Computed values

- Ge(111):H with a single H on every topmost Ge atom, Cl atom (in ClMoO2; bonded to Mo) of the adsorbed product of the step Ge-H* + MoO2Cl2 → Ge-MoO2Cl* + HCl, adsorption density 0.80 nm⁻²: PBEsol ΔSCF on r2SCAN+rVV10 geometries (remark: not checked against measurements; the product may have lower forms; less sure, as electrons probably drifted into a level that the hole pulls down) core-level Cl 2p3/2 binding-energy shift (relative to Cl bonded to Mo in gaseous MoO2Cl2) -2.57 eV
- hydroxylated wurtzite ZnO(0001), with 5.6 bridging OH per nm², Cl atom (bonded to 2 Zn of the surface) of reacted Cl2 (split into Cl (on Zn) and Cl (on O and Zn)), coverage 0.92 per nm²: HSE06 ΔSCF on r2SCAN+rVV10 geometries (remark: not checked against measurements; the slab has an unscreened polarization field; other products may be lower) core-level Cl 2p3/2 binding-energy shift (relative to Cl bonded to Cl in gaseous Cl2) -6.51 eV
- bare monoclinic HfO2(-111), Cl atom (bonded to 2 Hf of the surface) of reacted PCl3 (split into Cl2P (on Hf and O) and Cl (on Hf)), coverage 0.76 per nm²: PBEsol ΔSCF on r2SCAN+rVV10 geometries (remark: not checked against measurements; other products may be lower) core-level Cl 2p3/2 binding-energy shift (relative to Cl bonded to P in gaseous PCl3) -2.80 eV
- hydroxyl-free, siloxane-reconstructed α-quartz SiO2(0001) surface, Cl atom (bonded to Al; one of 3 alike) of intact adsorbed AlCl3, adsorption density 0.70 nm⁻²: HSE06 ΔSCF on r2SCAN+rVV10 geometries (remark: not checked against measurements) core-level Cl 2p3/2 binding-energy shift (relative to Cl bonded to Al in gaseous AlCl3) -1.93 eV